Calculated properties

DFT-r2SCAN predicts that Ti3RhPt2 (P4/mmm) has a C11 of 359 GPa, a C12 of 97.4 GPa, a C13 of 156 GPa, a C33 of 336 GPa, a C44 of 84.6 GPa and a C66 of 45.5 GPa.
DFT-r2SCAN gives La2GaGe3 (Fmmm) an ε_1 at 633 nm of -6.5 and an absorptive part ε_2 of the complex permittivity for 633 nm light of 16.